{"compound": "amorphous In-Zn oxide (In:Zn = 1:1)", "system": "O atom (bonded to 3 In and 1 Zn; 2.98 Å from the defect) at interstitial H (charge -1; as H on metal; nearest metals Zn at 1.6 Å, In at 2.0 Å, In at 2.7 Å, Zn at 2.7 Å and Zn at 2.8 Å)", "method": "r2SCAN", "remark": "such values missed their lab check; a learned potential made the glass; usually not the lowest form at this charge; includes a lasting rearrangement of the glass", "¹⁷O NMR quadrupolar coupling parameter C_Q [MHz]": -2.23, "η_Q": 0.67}
{"compound": "Te-doped GaSb (F-43m, 6.25% of Sb sites substituted, 1.1×10²¹ cm⁻³)", "system": "periodic array of neutral dopants, at the undoped r2SCAN+rVV10 lattice, no spin-orbit coupling", "method": "r2SCAN", "remark": "not checked against measurements", "Fermi level relative to the conduction band minimum in the rigid-band model of the undoped host with the same number of electrons [eV]": 0.659, "Fermi-level density of states N(E_F) for the same number of electrons in rigid host bands [per eV per cm³]": 6.5e+21}
{"compound": "wurtzite GaN", "space_group": "P63mc", "system": "Cd on Ga's site next to a vacancy of N, charge +1, spin 1/2, about Cs symmetry, nucleus: Cd with 3 N at 2.17 to 2.18 Å, part of the defect and with the most spin", "method": "HSE06", "remark": "this charge is never the stable one; the isotropic part lacks core polarization", "principal component of the ¹¹¹Cd A tensor smallest in absolute value [MHz]": -344, "¹¹¹Cd principal hyperfine coupling of intermediate magnitude [MHz]": -346, "¹¹¹Cd principal hyperfine coupling of largest magnitude [MHz]": -512}
{"compound": "cubic zinc-blende AlN with 4.17% of the cations substituted by Fe", "system": "stress-free, one quasi-random Al46Fe2N48 cell", "method": "LDA", "remark": "not checked against measurements", "energy difference from the wurtzite phase, E − E_wurtzite [meV per formula unit]": 39.6}
{"compound": "glassy InGaZnO₄", "system": "O atom (bonded to 1 In, 1 Ga and 1 Zn; 3.53 Å from the defect) at an O vacancy with one H 2.7 Å away (charge -1; as H on metal; the missing O was bonded to 1 In and 3 Zn; the metals nearest to the vacant site are In at 1.4 Å, Zn at 2.2 Å, Zn at 2.4 Å, Zn at 3.0 Å and In at 3.2 Å)", "method": "r2SCAN", "remark": "such values missed their lab check; a learned potential made the glass; metals trap two of the electrons, and in HSE06 such forms are almost never as stable as charge +1; includes a lasting rearrangement of the glass", "¹⁷O NMR quadrupolar coupling parameter C_Q [MHz]": 4.00, "η_Q": 0.58}
{"compound": "Ir(111)-(2×2)-O (θ = 1/4, fcc sites)", "system": "C atom (bonded to 3 H and C) of intact adsorbed HNEtMe, coverage 0.98 per nm²", "method": "r²SCAN ΔSCF on r²SCAN+rVV10 geometries", "remark": "its lab check passed, but had no case like this; the hole is probably overscreened in this small cell", "C 1s binding energy (referenced to the Fermi level, calibrated to one measured line) [eV]": 284.98}
{"compound": "(001)-oriented silicon (2×1 surface, bare apart from the active site)", "system": "band of the symmetric Si-H stretch of SiH2 bonded to two Ge (one mode per cell) at the reacting site before the step SiH2* → SiH* + H* (bridging neighbouring atoms of two dimers in one row (Ge and Ge)), 2.4 nm² cell", "method": "r²SCAN+rVV10", "remark": "not checked against measurements", "per-cell infrared absorption intensity for light polarized normal to the surface [km/mol]": 37}
{"compound": "non-crystalline Ga-Zn oxide of metal composition Ga:Zn = 1:5", "system": "O atom (bonded to 4 Zn; 3.77 Å from the defect) at interstitial H (charge +1; as a hydroxyl; nearest metals Zn at 2.5 Å, Zn at 2.5 Å, Ga at 2.7 Å, Zn at 2.9 Å and Zn at 3.3 Å)", "method": "HSE06 on r²SCAN geometries", "remark": "such values missed their lab check; a learned potential made the glass", "¹⁷O NMR quadrupolar coupling parameter C_Q [MHz]": 1.48}
{"compound": "orthorhombic ZrAl", "space_group": "#63", "system": "Cᵢ-V_Al associate, in a hole beside the vacant site", "method": "LAK + defect scattering theory", "remark": "not checked against measurements", "isotropic average of the dilute-limit defect resistivity per at.% [μΩ cm per at.%]": 35.1}
{"compound": "reaction Co(EtCp)2(g) + 5 CH3CH2OH(g) → Co(s) + 5 CH3CHO(g) + 7 C2H4(g)", "method": "r²SCAN+rVV10//rev-vdW-DF2", "remark": "this method missed its lab check, putting depositions too far uphill", "ΔE_elec of reaction [eV]": 7.15, "free energy of reaction, ΔG_r, at 200 °C and a partial pressure of 1 bar for each gas [eV]": 1.45, "free energy of reaction, ΔG_r, at 300 °C and a partial pressure of 1 bar for each gas [eV]": 0.44, "free energy of reaction, ΔG_r, at 400 °C and a partial pressure of 1 bar for each gas [eV]": -0.57}
{"compound": "TiC", "space_group": "Fm-3m", "system": "added Mg atom, having taken the site of one C, which it pushed off", "method": "r2SCAN", "Bader charge on Mg [e]": 1.23, "local magnetic moment on Mg [μB]": 0, "relaxation volume [Å³]": 19.1, "d_min(Mg-C) [Å]": 2.12, "d_min(Mg-Ti) [Å]": 2.34}
{"compound": "O vacancy with added 2 H near the interface of SiO2 on relaxed Si0.5Ge0.5(001)", "system": "0.0 Å into the amorphous SiO2 from interface 1", "method": "HSE06", "remark": "one site in one model; a metastable level; the passivant doesn't stay bonded at the defect; this method missed its lab check", "ε(+2/+1) − E_VBM, Si₀.₅Ge₀.₅ [eV]": 0.05}
{"compound": "reaction Ti(CH3NCH2)(N(CH3)2)2(Cp)* → Ti(N(CH3)2)2(Cp)* + CH3NCH2* on Si/Ti-terminated C54-TiSi2(131) (axes a < b < c)", "method": "harmonic transition-state theory on rev-vdW-DF2", "remark": "this method missed its lab check on barriers; a bond is so stretched that an adsorbate may be little more than its pieces; the barrier may be too low, as DFT didn't follow the whole path; an earlier saddle may be higher", "200 °C forward rate constant, log10(k/s⁻¹)": 9.2, "300 °C forward rate constant, log10(k/s⁻¹)": 9.7, "400 °C forward rate constant, log10(k/s⁻¹)": 10.1}
{"compound": "the reactant complex of the gas-phase abstraction Rh(EtCp)(CO)2 + H → Rh(cyclo[C(CH2CH2)CHCHCHCH])(CO)2 + H2", "system": "doublet", "method": "ωB97X-D3(BJ)", "r(C–H) of the scissile bond [Å]": 1.10, "MBO of the C–H bond that breaks in the reaction": 0.97, "internuclear distance R(H–H) of the bond created by the reaction [Å]": 2.78, "bond order (Mayer) of the H-H bond created by the reaction": 0.00}
{"compound": "interstitial carbon just below the aluminum-terminated (100) surface of NiAl", "system": "1.5 C atoms/nm², most stable site up to 2.15 Å deep", "method": "BEEF-vdW on rescaled rev-vdW-DF2 geometries", "remark": "the same calculation in rev-vdW-DF2 missed its lab check on pure metals; the clean slab may be magnetic; a host atom moved far off its site; metastable, as a structure with a displaced host atom lies lower", "E_abs(C) relative to gas-phase CH₄ minus 2 H₂ (negative = energetically favorable) [eV]": 3.36}
{"compound": "layer of (001)-oriented m-HfO₂ with an amorphous SiO₂ underlayer", "system": "O atom (bonded to 3 Hf at 2.02 to 2.22 Å; 2.2 Å from the defect's centre; 3.1 Å into the monoclinic HfO2 from the interface) at an O vacancy (charge +2; 2.5 Å into the monoclinic HfO2 from the interface) in a stack", "method": "HSE06", "remark": "one small model of the interface", "ground-state IAO charge of O [e]": -0.77}